| Crystal | Space group | Case | Functional | Computed bandgap [eV] |
|---|---|---|---|---|
| CaCd2Ag2 | I4/mmm | same cell size and shape as CaAu2Ag2 | HSEsol+SOC | 0.00 |
| InGaB2As3Sb | Cm | - | OFR2 | 0.00 |